First-principles data

10 µm of 3C-AlN, doped to 2e15 cm⁻³
functional: Quantum ESPRESSO (PBE)
breakdown voltage: 2470 V
log10 of the tunnelling current at breakdown: -15.8 A/cm²
electrons' drift velocity at breakdown: 1.17 10⁷ cm/s
holes' ionisation threshold: 3.92 eV

Y4Te3S4 (C2/m)
functional: HSE06 hybrid DFT
calculated least direct gap: 1.65 eV

monoclinic CaSnS₃ (C2/c), (110) surface plane
functional: r2SCAN+rVV10
surface energy: 0.5 J/m²

threefold vacancy beside Ta and La in HfO2 at Δμ(O) = −1 eV
functional: HSE06 hybrid DFT
depth of the first electron: 2.09 eV
optical depth of the first electron: 3.42 eV
correlation energy U: 0.280 eV
binding energy: 1.17 eV

Mn5Si3-type Y₅Si₃
functional: DFT (PBE)
density: 4.45 g/cm³
energy above competing phases: -43 meV/atom
cohesive energy: 5.06 eV/atom
states at Fermi level: 0.58 per eV per atom
measured: density 4.46 g/cm³ (Mn5Si3 type)

L12 Pd₃Pb, (111) surface plane
functional: r2SCAN+rVV10
work function: 4.6 eV

Si: silicon with 2 O and 1 H added, in charge state −1, structure 291cc4
functional: r2SCAN meta-GGA
energy from the start: -1.03 eV

hexagonal MgRh₆Ge₄ (P6̄m2)
functional: r2SCAN meta-GGA
volume: 15 Å³ per atom

P-doped ZnTe (10^17.65 cm⁻³) grown at 750 °C with an anion share of 0.6
functional: HSE (33% exact exchange) defect energies in mass action
log10 of the holes per cm³: 17.56
supersaturation: -0.349 eV

tetragonal ZrPSe (I4/mmm)
functional: r2SCAN+rVV10
density: 6.08 g/cm³
cohesive energy: 5.27 eV/atom
states at Fermi level: 0.566 per eV per atom

Cs2BeGeO4 (F-43m)
functional: DD-r2SCANH with spin-orbit coupling
excess of the least direct gap over the band gap by DD-r2SCANH: 0.00 eV

1T-tantalum diselenide
functional: r2SCAN+rVV10
net magnetic moment: 0.0 μB per atom

hexagonal CaAlSi (P6₃/mmc)
functional: r2SCAN meta-GGA
formation energy: -0.4 eV per atom

hexagonal GdNiIn (P6̄2m)
functional: r2SCAN meta-GGA
largest atomic moment: 7.15 μB
magnetisation: 1.42 T
size of the spin polarisation at Fermi level: 4 %
lead of parallel spins over the best other order: 17 meV per magnetic atom

rhombohedral BaCu₂AsF (R3̄m)
functional: r2SCAN meta-GGA
calculated band gap: 0.0 eV

Au3Pd/Re(0001), 0 °C
functional: RPBE energies in a Boltzmann average over cells with 0 to 3 CO
CO coverage: 0.24 ML